Zn$_{3}$STe$_{2}$ (space group Cc)
functional: PET-OMAD-S (machine-learned potential)
bulk modulus K: 56 GPa

YK$_{2}$BiSeS$_{3}$ (space group Pm)
functional: PBEsol
lowest zone-center optical phonon frequency (negative if imaginary): 53.21 1/cm
average high-frequency dielectric constant: 6.315
n$_{∞}$ (orientational average): 2.513

LaLuO$_{3}$ (lanthanum lutetium oxide) (space group P-6m2)
functional: PET-OMat-S+D3(BJ) (machine-learned potential)
mean atomic volume: 19.7 Å^3/atom

Al2In2PAsSb2 (space group Cm)
functional: r2SCAN+SOC
formation energy per atom: -0.33 eV per atom

In4TeSeS2 (space group Cm)
functional: PBEsol+D3(BJ)
theoretical E$_{g}$: 0.48 eV

L12 Ni$_{3}$Mn (space group Pm-3m), on the lattice of Ni3Pd
functional: LAK
magnetic moment per atom: 1.48 μB per atom
experiment: unstrained Ni0.75Mn0.25 (Pm-3m): saturation moment per atom 1.02 μB (atomically ordered)

IBr$_{3}$ (space group P-1), at 2 GPa
functional: HSE06+D3
lowest zone-center optical phonon frequency (negative if imaginary): 44.81 1/cm

Ge$_{3}$S$_{2}$Se$_{2}$Te$_{2}$ (space group P3m1)
functional: vdW-DF3-opt1
theoretical E$_{g}$: 0.00 eV

Ga$_{2}$Al$_{3}$P$_{2}$Sb$_{3}$ (space group R3m), at 3 GPa
functional: HSE06
theoretical E$_{g}$: 1.08 eV

MoPd$_{3}$ (space group R-3m), +6.75% shear strain between [1-100] and [11-20]
functional: LDA
mean density of states in a window of roughly ±0.2 eV centred on E$_{F}$: 0.946 states/eV per atom
average band velocity magnitude at E$_{F}$: 4.166 10⁵ m/s
E$_{strained}$ − E$_{unstrained}$: 11.29 meV atom⁻¹
σ$_{shear}$: 4.091 GPa

CuAg$_{2}$VTe$_{4}$ (space group P-42m)
functional: PBEsol
bulk modulus K: 25 GPa

AlGaSb$_{2}$O$_{8}$ (space group P2), -1% biaxial strain in the (001) plane
functional: HSE06
theoretical E$_{g}$ (direct): 3.823 eV